DFT results

Q: What does r²SCAN+rVV10 with HSE06 band edges give for Fd-3m NdMg2(100) on Pbam PbZrO3(001) (remark: this method failed a lab check: a barrier's change between two metals on one substrate; 4f levels left out)?
A: The n-type barrier height is 0.00 eV and the p-type barrier height is 3.54 eV.

Task: estimate the r²SCAN with HSE06 band edges result for CaSi on a Si (100) substrate, with Y segregation (remark: this method failed its lab check).
Answer: n-type barrier height 0.55 eV and p-type barrier height 0.57 eV

Task: estimate the r²SCAN with hybrid band edges result for amorphous HfO2 on monolayer WS2 (remark: a learned potential made the glass; this method failed its lab check).
Answer: conduction band offset (HfO<sub>2</sub> relative to WS<sub>2</sub>) 1.976 eV and valence band offset (barrier for holes) 2.167 eV

Q: What does r²SCAN with HSE06 band edges give for AuSb<sub>2</sub> on a 3C-SiC (100) substrate (remark: this method failed its lab check)?
A: The n-type barrier height is 0.12 eV and the p-type barrier height is 2.10 eV.

Task: estimate the r²SCAN with HSE06 band edges result for GdSi on an In<sub>2</sub>AsP (110) substrate (remark: this method failed a lab check: a barrier's change between two contacts on one III–V crystal; this method failed a lab check: a barrier's change between two nitrides or other such compounds on Si or Ge; 4f levels left out).
Answer: n-type barrier height -0.24 eV and p-type barrier height 0.99 eV

Task: estimate the r²SCAN with HSE06 band edges result for MoSi<sub>2</sub> on a CdSe (0001) substrate (remark: this method failed a lab check: a barrier's change between two contacts on one III–V crystal; this method failed a lab check: a barrier's change between two nitrides or other such compounds on Si or Ge).
Answer: n-type barrier height -0.19 eV and p-type barrier height 1.60 eV

Task: estimate the r²SCAN with HSE06 band edges result for AuCu3 on AlGaSb2(001) (remark: this method failed its lab check).
Answer: n-type barrier height 0.46 eV and p-type barrier height 0.38 eV

Q: What does r²SCAN+rVV10 with HSE06 band edges give for I4/mmm TiAl3(001) on P4mm BaTiO3(110) (remark: this method failed a lab check: a barrier's change between two metals on one substrate)?
A: The n-type barrier height is 0.05 eV and the p-type barrier height is 3.23 eV.

Task: estimate the r²SCAN with HSE06 band edges result for Mg2Au on c-BN(110) (remark: this method failed its lab check).
Answer: n-type barrier height 2.25 eV and p-type barrier height 3.53 eV

Q: What does DFT-HSE06 give for Ge in place of Si at the interface of C54-TiSi2(111) on Si(001) (1.12×10¹⁴ per cm²) (remark: an idealized interface; the same calculation in r2SCAN failed its lab check)?
A: The Φ<sub>Bn</sub> is 0.48 eV and the hole Schottky barrier height is 0.67 eV.

Task: estimate the DFT-HSE06 result for Ga in place of Ge at the interface of Y3Ge5(0001) on Ge(111) (1.2×10¹⁴ per cm²) (remark: an idealized interface; the same calculation in r2SCAN failed its lab check).
Answer: Φ<sub>Bn</sub> 0.29 eV and hole Schottky barrier height 0.46 eV

Task: estimate the r²SCAN+rVV10 with HSE06 band edges result for P-6m2 TaN(11-20) on P21/m HfS3(001) (remark: this method failed a lab check: a barrier's change between two metals on one substrate).
Answer: n-type barrier height 0.17 eV and p-type barrier height 1.77 eV

Q: What does r²SCAN+rVV10 with HSE06 band edges give for the cubic CoSi<sub>2</sub> (110)/cubic GaP (110) interface (remark: this method failed a lab check: a barrier's change between two metals on one substrate)?
A: The n-type barrier height is 1.18 eV and the p-type barrier height is 1.03 eV.

Task: estimate the r²SCAN+rVV10 with HSE06 band edges result for the tetragonal Mo<sub>2</sub>N (001)/hexagonal BN (0001) interface (remark: this method failed a lab check: a barrier's change between two metals on one substrate).
Answer: n-type barrier height 1.63 eV and p-type barrier height 3.89 eV

Task: estimate the r²SCAN with HSE06 band edges result for ScB<sub>2</sub> on an InGaP<sub>2</sub> (001) substrate (remark: this method failed its lab check).
Answer: n-type barrier height 0.49 eV and p-type barrier height 1.25 eV

Q: What does r²SCAN+rVV10 with HSE06 band edges give for the tetragonal MnAl (001)/tetragonal AcOBr (001) interface (remark: this method failed a lab check: a barrier's change between two metals on one substrate)?
A: The n-type barrier height is 1.16 eV and the p-type barrier height is 4.02 eV.

Q: What does r²SCAN with HSE06 band edges give for FeB on a ZnO (10-10) substrate (remark: this method failed its lab check)?
A: The n-type barrier height is -0.02 eV and the p-type barrier height is 2.52 eV.

Task: estimate the DFT-r2SCAN result for Si in place of Ga at the interface of Al(001) on GaAs(001), ending in As (1.56×10¹⁴ per cm²) (remark: the Fermi level reaches a band edge; an idealized interface; this method failed its lab check on Si and Ge).
Answer: Φ<sub>Bn</sub> -0.02 eV and hole Schottky barrier height 0.98 eV

Task: estimate the r²SCAN+rVV10 with HSE06 band edges result for the tetragonal NbP (001)/cubic GaP (100) interface (remark: this method failed a lab check: a barrier's change between two metals on one substrate).
Answer: n-type barrier height 1.64 eV and p-type barrier height 0.57 eV

Task: estimate the r²SCAN with hybrid band edges result for a-Si<sub>0.7</sub>Hf<sub>0.3</sub>O<sub>2</sub>/GaN (remark: a learned potential made the glass; this method failed a lab check: barrier for electrons).
Answer: conduction band offset (Si<sub>0.7</sub>Hf<sub>0.3</sub>O<sub>2</sub> relative to GaN) 3.221 eV

Task: estimate the r²SCAN+rVV10 with HSE06 band edges result for monolayer GeSe on PdTe2 (remark: this method failed a lab check: a barrier's change between two contacts, against spectra).
Answer: n-type barrier height 1.279 eV and p-type barrier height 0.591 eV

Task: estimate the r²SCAN with HSE06 band edges result for Sc<sub>5</sub>Si<sub>3</sub> on a Si (111) substrate, with La segregation (remark: this method failed its lab check).
Answer: n-type barrier height 0.71 eV and p-type barrier height 0.41 eV

Q: What does r²SCAN+rVV10 with HSE06 band edges give for the hexagonal NiAs (10-10)/trigonal Te (10-10) interface (remark: this method failed a lab check: a barrier's change between two metals on one substrate)?
A: The n-type barrier height is 0.37 eV and the p-type barrier height is 0.05 eV.

Q: What does r²SCAN with HSE06 band edges give for RhSn<sub>2</sub> on a SiGe (110) substrate (remark: this method failed its lab check)?
A: The n-type barrier height is 0.76 eV and the p-type barrier height is 0.27 eV.